Simulation summary

PtAl7 [P-1]
functional: LDA
average DOS within approximately ±0.2 eV of the Fermi level: 0.332 states/eV per atom

Cs3BrI2 [P-3m1]
functional: HSE06
calculated VBM–CBM gap: 4.86 eV